At the LAK on r²SCAN geometries level, an O atom (bonded to 1 In, 1 Ga and 1 Zn; 3.35 Å from the defect) at an O vacancy with one H 2.5 Å away (charge -1; as H on metal; the missing O was bonded to 2 In and 2 Zn; the metals nearest to the vacant site are In at 1.7 Å, Zn at 1.8 Å, In at 2.1 Å, Zn at 2.3 Å and Ga at 3.4 Å) in low-density a-InGaZnO4 model with ρ = 5.24 g·cm⁻³ (remark: such values missed their lab check; a learned potential made the glass; it may ionize in a larger cell; metals trap two of the electrons, and in HSE06 such forms are almost never as stable as charge +1; the sign means little, as η is near 1) shows a ¹⁷O quadrupolar coupling constant C_Q of -3.04 MHz. According to HSE06 on r²SCAN geometries, an O atom (of a hydroxyl; neighbours Ga at 1.88 Å (which has 5 O), Zn at 2.09 Å (5 O); H at 0.966 Å; 0.97 Å from the defect) at interstitial H (charge -1; as a hydroxyl; nearest metals Ga at 2.4 Å, Zn at 2.7 Å, Ga at 2.7 Å, Ga at 3.0 Å and Zn at 3.1 Å) in a-Ga-Zn-O (cation ratio Ga:Zn = 2:1) (remark: such values missed their lab check; a learned potential made the glass; metals trap two of the electrons) has a ¹⁷O quadrupolar coupling constant C_Q of -6.87 MHz and an asymmetry ηQ of the quadrupole coupling tensor of 0.52.